SnGeSe4 [C2/m], -0.75% biaxial strain in the (100) plane / r2SCAN+D3(BJ) / cell parameter a 13.93 Å / unit-cell edge length b 3.689 Å / lattice parameter c 6.394 Å / ρ_calc 5.755 g/cm^3 / average distance from each atom to its closest neighbor 2.588 Å / minimum first-shell coordination distance d_min of Se 2.558 Å
LiZnSb [F-43m] / LDA / calculated band-gap energy 0.6 eV
A15 Nb₃Au, +1% biaxial (110) strain at constant perpendicular cell length / PBEsol / calculated band-gap energy 0.0 eV [experiment: unstrained Nb3Au (A15, Pm-3n): band gap = 0 eV (a metal, no gap)]
TiNi₂Ge [P6₃/mmc, hexagonal] / r2SCAN / volume per atom 13 Å³/atom
YZrPtPd [F4̄3m, cubic] / MACE-MPA-0 (machine-learned potential) (remark: without LO-TO splitting) / highest phonon wavenumber at q = 0 (without LO–TO splitting) 156 cm^-1
Sn2Ge7Si [Cm] / PBEsol / density of states within about 0.4 eV of the Fermi energy 0.066 states/eV per atom
Pb3SnSeTe3 [P4/mmm], +3% biaxial strain in the (001) plane / HSE06 / calculated smallest valence-to-conduction band gap at the same k-point 0.366 eV
Ta₅Fe [P4/mmm, tetragonal], (100)-plane biaxial strain: -1.2% / PBEsol / calculated band-gap energy 0.0 eV
In₃N₂As [P3m1, trigonal] / AM05 / calculated band-gap energy 0.0 eV
PtS2 [Fd-3m] / HSE06 / calculated band-gap energy 2.1 eV [experiment: PtS2 (P-3m1): band gap = 0.95 eV]
Co₂RhNi₃Mg₆ [Immm, orthorhombic] / r2SCAN / density of states within about 0.4 eV of the Fermi energy 0.634 states/eV per atom
Cd₂SnS₂Te [P3m1, trigonal], in the unit cell of Cd₂ZnS₂Te / PBEsol (remark: without LO-TO splitting) / highest phonon wavenumber at q = 0 (without LO–TO splitting) 321 cm^-1
Al2PSb [P3m1], +1.5% uniaxial strain along [11-20] / PBEsol / volume per atom 25 Å³/atom
In₄AlGaAs₄Sb₂ [P1, triclinic] / PBEsol / volume per atom 28 Å³/atom
TaRu₅Si₄ [P4/mmm, tetragonal] / PET-MAD-S 1.6 (machine-learned potential) / bulk elastic modulus 225 GPa
HfSnPt₃Se₁₀ [P3m1, trigonal], at a pressure of 1.5 GPa / LDA / calculated band-gap energy 0.0 eV